Simulation summary

When a sheet of ZrOS in P3m1 (2-layer stack) is calculated with DFT-LDA, the theoretical energy band gap is 0.17 eV.

When NiAs-type NiBi(10-10) in P6_3/mmc (10.9 Å thick film) is calculated with DFT-LDA, the D(E) averaged from about 0.2 eV below to about 0.2 eV above EF is 0.693 states/eV per atom.

When Cd2SSe(11-20) in P3m1 (4.2 Å thick film) is calculated with HSE06@PBE, the IP is 6.66 eV.

We ran GFN1-xTB (tight binding) on Al3GaP4 in P-43m and found that its volume is 21.7 A^3/atom.